Simulation summary

Compound; Space group; Functional; Result
P2PdSr; Cmcm; r²SCAN; "average Sr Bader charge 1.43 e; average Pd Bader charge -0.29 e; average P Bader charge -0.57 e"
FeLa6; Pnma; r²SCAN; "average La Bader charge 0.28 e; average Fe Bader charge -1.68 e"
Ni5SbP; P4/mmm; r²SCAN; "average Ni Bader charge 0.03 e; average Sb Bader charge 0.24 e; average P Bader charge -0.37 e"
ordered Zr1.5Ti0.5Cu; P4/mmm; r²SCAN; "average Zr Bader charge 0.73 e; average Ti Bader charge 0.28 e; average Cu Bader charge -1.23 e"
AuTe2Y; Amm2; r2SCAN+rVV10; "average Y Bader charge 1.81 e; average Au Bader charge -0.46 e; average Te Bader charge -0.67 e"
FeMnPt3; C2/c; r²SCAN; "average Mn Bader charge 1.03 e; average Fe Bader charge 0.89 e; average Pt Bader charge -0.64 e"
AuSnTi6; Pm-3; r²SCAN; "average Ti Bader charge 0.72 e; average Au Bader charge -2.54 e; average Sn Bader charge -1.79 e"
Ga5Rh3Y2; Ibam; r²SCAN; "average Y Bader charge 1.74 e; average Rh Bader charge -1.11 e; average Ga Bader charge -0.03 e"
KS3TlZr; P21/m; r2SCAN+rVV10; "average K Bader charge 0.81 e; average Tl Bader charge 0.58 e; average Zr Bader charge 2.19 e; average S Bader charge -1.19 e"
SrPtZn; Pnma; r²SCAN; "average Sr Bader charge 1.35 e; average Pt Bader charge -1.48 e; average Zn Bader charge 0.12 e"
K2Pd2Tl; R-3m; r2SCAN+rVV10; "average K Bader charge 0.54 e; average Pd Bader charge -0.54 e; average Tl Bader charge 0.01 e"
AgBr8Li2U; P-1; r2SCAN+U; "average Li Bader charge 0.90 e; average Ag Bader charge 0.53 e; average U Bader charge 2.30 e; average Br Bader charge -0.58 e"
CaAu2Ga; R-3m; r²SCAN; "average Ca Bader charge 1.47 e; average Au Bader charge -0.96 e; average Ga Bader charge 0.45 e"
LaNpO8Y2; P2/m; r²SCAN; "average La Bader charge 2.15 e; average Y Bader charge 2.26 e; average Np Bader charge 2.90 e; average O Bader charge -1.20 e"
CeH8Pu2; Immm; r²SCAN; "average Ce Bader charge 1.75 e; average Pu Bader charge 1.61 e; average H Bader charge -0.62 e"
Gd2CoSiI2; P3m1; r2SCAN+rVV10; "average Gd Bader charge 1.61 e; average Co Bader charge -0.99 e; average Si Bader charge -0.91 e; average I Bader charge -0.67 e"